Compound	Space group	Case	Theory	Mean outward displacement of first-shell atoms from the defect site [Å]	max. displacement of host atoms [Å]
rhombohedral BiRuO3	R3c, #161	neutral vacant Ru site, supercell size: 30 atoms	GGA-PBEsol	0.099	0.814
rhombohedral Hf2CN	R-3m, #166	neutral C-on-N antisite, supercell size: 28 atoms	r2SCAN meta-GGA	-0.015	0.018